[HSE06 (partly with r2SCAN force constants) + T-matrix and Boltzmann transport] zinc-blende Ge0.5Si0.5 [F-43m, No. 216], C in an interstitial position (C(i)), ordered configuration, +1 charge state, spin moment 1 μB, carrier scattering excluded (remark: the same calculation in r2SCAN missed its lab check on dopants that give free carriers; leaves out scattering by the defect's spin or reorientation; from a small supercell, whose images affect the defect strongly; the real, disordered material conducts heat much less well): critical defect density nc for a 10% loss of lattice thermal conductivity (LTC) at room temperature = 1.9e+18 cm⁻³, critical defect density nc for a 50% loss of lattice thermal conductivity (LTC) at room temperature = 4e+19 cm⁻³